DFT results

With DFT-HSE06, we obtain for Mn incorporated on the Ga sublattice next to In incorporated on the Ga sublattice in GaN (charge +2, spin 1, about C1 symmetry, nucleus: Ga with 4 N at 1.92 to 2.04 Å, 3.24 Å from the atom with the most spin, mean of 2 alike) (remark: the isotropic part lacks core polarization) an isotropic hyperfine parameter a(⁶⁹Ga) of 26.1 MHz and a b(⁶⁹Ga) (axial hf term, A∥ = a + 2b) of 1.83 MHz.